Calculated properties

When HfHCl₂(ads) → HfHCl(ads) + Cl(ads) on HfN(100) with mixed Hf/N termination is calculated with RPBE//rev-vdW-DF2 (remark: this method puts whole depositions too far uphill), the ΔE of reaction with adsorbates at infinite separation is 0.12 eV.
When O loss from adsorbed HCOOH to give CHOH* and O* on Ru(101̄5) after preadsorption of 1.8 C5H5 per nm² (supercell area of 1.69 nm²) is calculated with rev-vdW-DF2 (remark: not checked against measurements), the ΔE of reaction with adsorbates at infinite separation is -0.90 eV.
When the reaction CH3CH(CH3)NCHCH* → CH3C(CH3)NCHCH* + H* on Al-terminated NiAl(100) is calculated with optB88-vdW//rev-vdW-DF2 (remark: not checked against measurements), the ΔE of reaction with adsorbates at infinite separation is 0.24 eV.
When the reaction CH3CCHC(CH3)O* → CH3C(O)CHCCH2* + H* on Al/Cu-terminated η2-CuAl(001) (axes b < c < a) is calculated with RPBE//rev-vdW-DF2 (remark: not checked against measurements), the ΔE of reaction with adsorbates at infinite separation is 0.08 eV.
We ran rev-vdW-DF2 on OC(O)CC(O)O(ads) → OC(O)CCO(ads) + O(ads) on the Ir(100) surface (remark: not checked against measurements) and found that its ΔE of reaction with adsorbates at infinite separation is 0.38 eV.
We ran rev-vdW-DF2 on r²SCAN+rVV10 geometries on the reaction Si-C + H2S → Si-SH + H-C of one molecule with one Si-C bond in amorphous organosilica (SiCOH) with a quarter of its siloxane linkages replaced by Si-CH₂-Si (represented by Si₃₂C₁₆O₄₈H₃₂) (one bond chosen as representative, 1.85 Å long, coordination 2 O + 2 C at the attacked Si and 2 H + 2 Si at the leaving C, angles to the bond at that C 110°, 110°, 111°) (remark: the same calculation in r2SCAN+rVV10 missed its lab check on reaction energies; the glass is a bond-switching model) and found that its reaction energy relative to the gas-phase molecule and the pristine glass (negative = exothermic) is 0.57 eV.
We ran optB88-vdW//rev-vdW-DF2 on Rh(CH₂CHCH₂)(CO)₂(ads) → Rh(CH₂CHCH)(CO)₂(ads) + H(ads) on the Rh(100) surface (remark: this method puts whole depositions too far uphill) and found that its ΔE of reaction with adsorbates at infinite separation is -0.24 eV.
When the reaction Si-O + H2O → Si-OH + H-O of one molecule with one Si-O bond in a-TiSi₂O₆ (at a typical Si–O–Si linkage of 134°, breaking bond 1.61 Å, target Si bonded to 4 O, leaving O to 2 Si) is calculated with r²SCAN on r²SCAN+rVV10 geometries (remark: the same calculation in r2SCAN+rVV10 missed its lab check on reaction energies; a learned potential made the glass; other bonds change too; the search is unsure in glasses with a metal; the attacked bond doesn't fully break; counted from a lower form of the glass), the reaction energy relative to the gas-phase molecule and the pristine glass (negative = exothermic) is 0.50 eV.
We ran RPBE//rev-vdW-DF2 on NH₃* dissociation to NH₂* + H* on NH/Mo(321) with 14.4 NH species/nm² (supercell area of 1.11 nm²) (remark: not checked against measurements; the search may have missed a lower arrangement of the layer) and found that its ΔE of reaction with adsorbates at infinite separation is -1.20 eV.
When the reaction Sn-O-H* + Ti(OMe)4 → Sn-O-Ti(OMe)3* + MeOH (next cycle's ligand exchange; following O-H* + SnCl4 → O-SnCl3* + HCl and then O-SnCl3* + H2O → O-SnCl2(OH)* + HCl and then O-SnCl2(OH)* + H2O → O-SnCl(OH)2* + HCl and then O-SnCl(OH)2* + H2O → O-Sn(OH)3* + HCl; the grafted Sn is bonded to one O and one OH of the surface) on hydroxylated α-cristobalite SiO₂(101) (single silanols, 4.9 OH/nm²) (cell area 1.63 nm²) is calculated with rev-vdW-DF2//r²SCAN+rVV10 (remark: not checked against measurements; other bonds change too; the starting surface has a lower form), the overall reaction energy ΔE (isolated reactants → isolated products) is -0.32 eV, the reaction energy from isolated reactants to adsorbed products (before desorption) is -1.31 eV and the energy cost of releasing the product molecule from the surface into the gas phase is 0.99 eV.
We ran HSE06-D3(BJ)//r²SCAN+rVV10 on the ligand transfer F* + Al(CH3)3 → CH3* + AlF(CH3)2, which hands CH3 to a top Hf atom (originally bonded to 5 F and 3 O; already with 1 CH3 in place of as many F) on fluorine-terminated m-HfO₂(1̄11) with a F surface density of 18.3 nm⁻² (1.31 nm² supercell) (remark: not checked against measurements; a surface atom is also pulled from its site; the product has a lower form; the starting surface has a lower form; the surface is metastable, as it has a lower form) and found that its overall reaction energy, separated reactants to separated products is 0.75 eV and its reaction energy of the product desorption step is 2.47 eV.
We ran rev-vdW-DF2//r²SCAN+rVV10 on the etch step (*Ge)2GeF2 + Br2(g) → (*Ge)GeBrF2 + *GeBr (Br2 breaking the Ge-Ge back bond; once the site has reacted with 1 F2) on Ge(111):F with one F per top Ge (1.25 nm² supercell) (remark: not checked against measurements; an adsorbed atom starts beneath the surface; other bonds change too) and found that its minimum ΔE_rxn over the sites sampled (separated reactants → product) is -0.84 eV.
When N(CH₃)₂* → CH₃NCH₂* + H* on the Si-terminated Mo₅Si₃(110) surface is calculated with r²SCAN+rVV10//rev-vdW-DF2 (remark: not checked against measurements), the ΔE of reaction with adsorbates at infinite separation is -0.34 eV.
We ran r²SCAN+rVV10 on the reaction As-Se + NH3 → As-NH2 + H-Se of one molecule with one As-Se bond in a-As₂Se₃ (at a typical As–Se–As linkage of 100°, breaking bond 2.42 Å, target As bonded to 3 Se, leaving Se to 2 As) (remark: this method missed its lab check on reaction energies; a learned potential made the glass) and found that its reaction energy relative to the gas-phase molecule and the pristine glass (negative = exothermic) is 1.25 eV.
When the elementary step Al(CH₃)₃Cl* → Al(CH₃)₃* + Cl* on the Al/Cu-terminated θ-CuAl₂(101) surface is calculated with RPBE//rev-vdW-DF2 (remark: this method puts whole depositions too far uphill), the ΔE of reaction with adsorbates at infinite separation is -0.15 eV.
When the reaction Zr(C₂H₅)I₃* → Zr(C₂H₄)I₃* + H* on Al-terminated D023-ZrAl₃(110) is calculated with r²SCAN+rVV10//rev-vdW-DF2 (remark: this method puts whole depositions too far uphill), the ΔE of reaction with adsorbates at infinite separation is -0.01 eV.
When Ta(CH₃)₂(NH)Cl₂* decomposition to Ta(CH₃)₂Cl₂* and NH* over the N-terminated (101̄1) facet of epsilon-TaN is calculated with optB88-vdW//rev-vdW-DF2 (remark: this method puts whole depositions too far uphill), the ΔE of reaction with adsorbates at infinite separation is -0.46 eV.
When isomerization of the cyclic adsorbate cyclo[C(CH₃)(NCH₃)N(CH₃)SiH]* to ring-opened SiHC(CH₃)(NCH₃)₂* on Co(0001) is calculated with RPBE//rev-vdW-DF2 (remark: not checked against measurements), the ΔE of reaction with adsorbates at infinite separation is 1.03 eV.
When MoBr₂* dissociation into MoBr* and Br* on the Si-terminated (112) surface of tetragonal MoSi₂ with 12.1 preadsorbed O atoms per nm² (supercell area of 1.24 nm²) is calculated with optB88-vdW//rev-vdW-DF2 (remark: this method puts whole depositions too far uphill; the surface itself rearranges; a bond is so stretched that an adsorbate may be little more than its pieces; the layer rearranges into a higher form than its reference, and a lower one may exist; the layer has a lower arrangement that the search missed; may include a further rebuilding of the surface), the ΔE of reaction with adsorbates at infinite separation is -0.16 eV.
When the dissociation step *CCHCCC → *CCHCC + *C on the (110) facet of RuAl terminated by both Al and Ru is calculated with rev-vdW-DF2 (remark: not checked against measurements), the ΔE of reaction with adsorbates at infinite separation is -0.47 eV.
We ran r²SCAN+rVV10 on the reaction O-ZnEt* + H2O2 → O-Zn(OEt)* + H2O (oxidant's insertion; following O-H* + ZnEt2 → O-ZnEt* + C2H6; the grafted Zn is bonded to one O and one OH of the surface) on hydroxylated wurtzite ZnO(0001) surface with a bridging OH density of 5.6 nm⁻² (1.08 nm² supercell) (remark: not checked against measurements; other bonds change too; the polar slab has an unscreened field) and found that its reaction energy ΔE, separated reactants → separated products is -3.79 eV, its reaction energy from separated reactants to adsorbed products, before desorption is -5.09 eV and its E_des (product) is 1.30 eV.
We ran r²SCAN+rVV10//rev-vdW-DF2 on the reaction TiF₄* + SiH₃* → TiF₃* + SiH₃F* on Si/Ti-terminated C54-TiSi₂(131) (axes a < b < c) (remark: this method puts whole depositions too far uphill) and found that its ΔE of reaction with adsorbates at infinite separation is 0.23 eV.
We ran rev-vdW-DF2//r²SCAN+rVV10 on the etch step H(g) → H (on its neighbour Si), with the surface's Ge-Si parted (the first reaction of H• near the Ge-Si dimer bond of (*Si)2(*SiCl)GeCl) on Si₀.₅Ge₀.₅(100)-(2×1) with one Cl per dimer atom (near the site: one Si atom starts bonded to Cl at 2.04, Ge at 2.38, Ge at 2.39, Ge at 2.46 Å, 1.22 nm² cell) (remark: not checked against measurements; its electronic state is in doubt; one random arrangement of the alloy) and found that its product energy with respect to the separated reactants is -1.30 eV.
We ran HSE06-D3(BJ)//r²SCAN+rVV10 with a CCSD(T) cluster correction on the etch step (*Ge)2(*SiF)SiF + F(g) → (*Ge)(*SiF)SiF2 + *Ge• (F• breaking the Si-Ge back bond, from the Si side; Ge in place of two of the site's Si neighbours) on Si(100)-(2×1) passivated with one F per dimer atom (two per dimer) (1.18 nm² supercell) (remark: not checked against measurements; its electronic state is in doubt) and found that its product energy with respect to the separated reactants is -3.67 eV.